Computed values

Compound & Symmetry & System & Theory & Remark & Result \\
\hline
non-crystalline In–Ga–Zn oxide with [In]:[Ga]:[Zn] = 3:2:1 & - & O atom (bonded to 2 In and 1 Ga; 3.04 Å from the defect) at an O vacancy holding two H (charge 0; as two H on metals; the missing O was bonded to 2 In and 1 Ga; nearest metals Ga at 2.0 Å, In at 2.0 Å, In at 2.2 Å, Ga at 3.2 Å and Ga at 3.4 Å) & r²SCAN & not checked against measurements; a learned potential made the glass; with the core hole its sign may differ & initial-state contribution to the O 1s binding energy shift from the average over O atoms in the defect-free film -0.03 eV; O 1s binding energy shift in the initial-state approximation, relative to the same atom without the defect 0.00 eV \\
beta-Ga$_2$O$_3$ & - & P at the O position, O site type: 3 × Ga at mean 1.91 Å, spin polarization 0 μB at q = +1 and 1 μB at q = 0, metastable minimum used for q = +1 & DD-r2SCAN & a lower electronic state was found; one charge is never the lowest (negative U); other motions may carry the capture; one vibration describes it poorly; the host also self-traps holes; from an extrapolated curve; such barriers missed their lab check, and real ones can be far lower & hole capture barrier from Marcus theory (initial charge state 0) 0.13 eV \\
Ti at the symmetric Σ9 (221)[1$\bar{1}$0] tilt GB in Ir (fcc) & - & on Ir sites, solute coverage 4.51 atoms/nm² & r²SCAN & - & min. Ti-Ir interatomic distance, d$_{min}$ 2.64 Å; minimum Ti-Ti distance 2.72 Å; Bader charge of the Ti solute 1.54 e; normal expansion relative to the clean grain boundary 0.00 Å \\
ZrSiO4 & I41/amd & interstitial B & HSE & a lower state may be missing; the host's gap may be too narrow; this method missed its lab check & (3+/1+) charge transition level above the VBM 4.47 eV; (3+/1+) charge transition level below the CBM 1.99 eV; (1+/1-) charge transition level above the VBM 5.10 eV; (1+/1-) charge transition level below the CBM 1.36 eV; (1-/3-) charge transition level above the VBM 5.57 eV; (1-/3-) charge transition level below the CBM 0.89 eV \\
cubic In$_2$O$_3$ & - & Te at the O position, spin-polarized, total moment 0 μB at charge state +6 and 1 μB at charge state +5, not the lowest-energy structure but a metastable one at charge state +6 & DD-r2SCAN & it has rearranged away from the named sites; a lower state was found; one charge is never the lowest (negative U); an unsure charge correction; from an extrapolated curve; such values missed their lab check & ΔE$_{rel}$ at q = +5, initial geometry q = +6 2.23 eV \\
amorphous SiO2 on amorphous InGaZnO4 & - & O atom (bonded to 2 Zn at 1.98 to 2.00 Å and 2 In at 2.19 Å; 2.7 Å from the defect's centre; 6.4 Å into the amorphous InGaZnO4 from the interface) at interstitial O (charge -2; 4.4 Å into the amorphous InGaZnO4 from the interface) in a stack & HSE06 ΔSCF & atoms' shifts narrowly missed their lab check; one small model of the interface; atoms move off their sites; not converged with the cell's size & ΔE$_B$(O 1s) referenced to the average line position inside the a-InGaZnO$_4$ layer without the defect -1.06 eV \\
4H-SiC & P63mc & Be on Si's site next to interstitial F, 4H polytype, charge 0, Cs symmetry, local vibrational mode: the only one & PBEsol at r2SCAN's lattice & may lie within the host's longitudinal optical band & harmonic vibrational frequency 945 cm-1 \\
2H-WS$_2$ & P6$_3$/mmc, No. 194 & S vacancy neighboring H in an interstitial position, 2H polytype, at the measured lattice, charge -1, C3v symmetry, local vibrational mode: the highest of 2 & GGA-PBEsol & the ground state's spin is unsure & harmonic vibrational frequency 1147 cm-1 \\